First-principles data

Formula	System	Method	Remark	(+6/+5) charge transition level above the VBM of amorphous InGaZnO$_{4}$ [eV]
V_O complex with 2 N replacing 2 neighboring O, near the a-SiO$_{2}$/a-InGaZnO$_{4}$ interface	depth in a-InGaZnO$_{4}$ = 6.4 Å, relative to interface 1	HISS	one site in one model; the defect moves or rebonds away from this site; an unsure charge correction; the same calculation in HSE06 missed its lab check	2.24